Computed values

## Ag<sub>2</sub>Au (C2/m)
SOGGA results
density of electronic states g(E) within roughly 0.4 eV on either side of the Fermi level: 0.246 states/eV per atom

## ordered In<sub>3</sub>Se<sub>1.5</sub>S<sub>0.5</sub> (Pm)
HISS results
V/N: 26.5 A^3/atom

## Ga<sub>2</sub>InN<sub>2</sub>As (P3m1), pressure: 5 GPa
PBEsol results
remark: without LO-TO splitting
highest phonon wavenumber at q = 0 (without LO–TO splitting): 651 1/cm

## ZnIrLaY (F-43m)
PBEsol results
computed band-gap energy: 0.00 eV

## RbMg<sub>4</sub>SbBi<sub>2</sub> (P4/mmm)
PBEsol results
elastic modulus C<sub>13</sub>: 10.72 GPa
elastic modulus C<sub>33</sub>: 33.81 GPa
elastic modulus C<sub>44</sub>: 7.19 GPa
polycrystalline Poisson's ratio ν (Hill average): 0.270
polycrystalline longitudinal sound velocity: 2.880 km s⁻¹
S-wave velocity of the polycrystalline material: 1.616 km s⁻¹

## ZnCu<sub>2</sub>SiS<sub>2</sub>Se<sub>2</sub> (Fmm2), pressure: 6 GPa
PBEsol results
V/N: 17.9 A^3/atom

## BaSr3O4 (Pm-3m), at 8 GPa
r2SCAN results
lowest optical-branch frequency at the BZ center (negative for an imaginary mode): 69.55 1/cm

## GaYSr (P4/nmm)
PBEsol results
V/N: 30.9 A^3/atom